Calculated properties

In experiments on HfSe2 (P-3m1), the density is 7.46 g/cm³ and a = 3.748, c = 6.159 Å (octahedral coordination). When 1T-hafnium diselenide is calculated with PBE+D3(BJ), the calculated density is 7.691 g/cm^3, the average nearest-neighbor distance is 2.666 angstrom, the unit-cell parameter a is 3.714 angstrom, the length of lattice vector c is 6.082 angstrom and the average distance from the Hf site to its 6 nearest neighbors is 2.666 angstrom.

We ran PBEsol on Al4PAs3 (space group Pm, #6) and found that its calculated density is 3.389 g/cm^3, its average nearest-neighbor distance is 2.416 angstrom, its unit-cell parameter a is 6.523 angstrom, its unit-cell parameter b is 3.972 angstrom, its length of lattice vector c is 6.877 angstrom and its β (conventional cell) is 90.00 deg.